Compound  System  Theory  Remark  Result
β-Si3N4(0001) with 6.0 NH2 and 6.0 NH per nm², after 4.0 exchanges per nm² of NH2 for F  one impact of a neutral 50 eV Ar atom, incident along the normal, aimed at a point 0.1 Å from the highest Si atom, on a line that passes 0.54 Å from H 0.8 Å above the top and 0.95 Å from N at the top, slab at 0 K, depths below the host's highest atom, negative above it  r2SCAN molecular dynamics  one trajectory, not a mean  projectile nearest-neighbour distance after 29.5 fs 1.62 angstrom; projectile nearest-neighbour distance after 31.7 fs 1.59 angstrom; projectile nearest-neighbour distance after 57.2 fs 2.04 angstrom; projectile nearest-neighbour distance after 74.9 fs 2.63 angstrom; projectile nearest-neighbour distance after 92.5 fs 3.07 angstrom; projectile nearest-neighbour distance after 126 fs 3.62 angstrom
hydroxylated α-cristobalite SiO2(101) with 4.9 nm⁻² single (≡Si–OH) silanols  one impact of a neutral 50 eV Ar atom, incident along the normal, on a line that passes 0.60 Å from H 0.1 Å above the top and 1.31 Å from O 0.3 Å below the top, slab at 0 K, depths below the host's highest atom, negative above it  r2SCAN molecular dynamics  one trajectory, not a mean  projectile nearest-neighbour distance after 28.9 fs 1.85 angstrom; projectile nearest-neighbour distance after 34.8 fs 1.93 angstrom; projectile nearest-neighbour distance after 53.6 fs 2.21 angstrom; projectile nearest-neighbour distance after 74.9 fs 1.70 angstrom; projectile nearest-neighbour distance after 167.1 fs 2.76 angstrom; projectile nearest-neighbour distance after 272 fs 2.74 angstrom
Si(100)-(2×1), with one H on each dimer atom, after adding 5.1 HF per nm²  one impact of a neutral 25 eV Ar atom, incident along the normal, aimed at a point 0.1 Å from the highest Si atom, on a line that passes 1.17 Å from H 1.0 Å above the top and 1.29 Å from H 0.5 Å above the top, slab at 0 K, depths below the host's highest atom, negative above it  r2SCAN molecular dynamics  one trajectory, not a mean  projectile nearest-neighbour distance after 1.2 fs 3.01 angstrom; projectile nearest-neighbour distance after 7.1 fs 2.45 angstrom; projectile nearest-neighbour distance after 13.1 fs 2.07 angstrom; projectile nearest-neighbour distance after 19.1 fs 1.91 angstrom; projectile nearest-neighbour distance after 25.9 fs 1.55 angstrom; projectile nearest-neighbour distance after 27.2 fs 1.56 angstrom